Formula  Space group  Method  Result  experimental value
sodium lithium hydride (NaLiH2)  No. 166  hybrid DFT (HSE06)  calculated least direct gap 5.22 eV  -
K2TeOF4  No. 63  hybrid DFT (HSE06)  calculated least direct gap 6.55 eV  -
Hg3Te2Br2  No. 199  r2SCAN+rVV10  calculated least direct gap 2.04 eV  band gap = 2.7 eV (cubic)
potassium tantalum telluride (KTaTe2)  No. 187  HSE06+D3  calculated least direct gap 1.29 eV; density 7.66 g/cm³; energy above competing phases 20 meV/atom  -
thallium gold selenide (TlAuSe)  No. 129  hybrid DFT (HSE06)  calculated least direct gap 0.53 eV  -
potassium gold sulfide (K3AuS3)  No. 136  hybrid DFT (HSE06)  calculated least direct gap 2.33 eV  -
Sr2CdWO6  P21/c  hybrid DFT (HSE06)  calculated least direct gap 4.75 eV  -
lithium barium gold sulfide (LiBaAuS2)  No. 156  r2SCAN+rVV10  calculated least direct gap 0.48 eV  -
Tl2Te3(PF6)2  No. 1  r2SCAN+rVV10  calculated least direct gap 1.97 eV  -
cesium strontium mercury bromide (Cs2SrHgBr6)  No. 87  hybrid DFT (HSE06)  calculated least direct gap 3.55 eV  -
scheelite-type KIO4  -  DFT (r2SCAN)  calculated least direct gap 3.16 eV  -
Bi3TeBr7  P-3m1  HSE06+D3  calculated least direct gap 2.98 eV; density 5.87 g/cm³; energy above competing phases 17 meV/atom  -